Simulation summary

Compound & Space group & Functional & Result \\
\hline
LaIrCuGa5 & Imm2 & DFT-r2SCAN & interband ε2 (3 eV) 14; interband ε2 (5 eV) 8.6 \\
Ca$_4$Sb$_2$S & #122 & r2SCAN+rVV10 & electron mass (in the ab plane) 3.6 m_e; electron mass (along c) 0.39 m_e \\
FrCuO & #63 & r2SCAN+SOC & r2SCAN gap with the coupling 1.04 eV \\
MgPdPt & #62 & DFT-r2SCAN & volume 15.5 Å³/atom \\
Zr$_4$AuAlN$_2$ & #187 & DFT-r2SCAN & field gradient Vzz (Al) -5.12 ×10²¹ V/m²; field gradient's asymmetry (Al) 0.00; quadrupole coupling size (Al) 18.2 MHz; highest NQR line (Al) 5.45 MHz; field gradient Vzz (N) -0.44 ×10²¹ V/m²; field gradient's asymmetry (N) 0.00 \\
YFe$_6$Ge$_6$ & #191 & DFT-r2SCAN & magnetic moment 0.00 μB/atom \\
LuInI$_6$ & #5 & r2SCAN+rVV10 & formation energy -1.06 eV/atom \\
CaRh$_6$SiAs$_3$ & #187 & DFT-r2SCAN & permittivity at 633 nm (ε1) 3.3; permittivity at 633 nm (ε2) 21 \\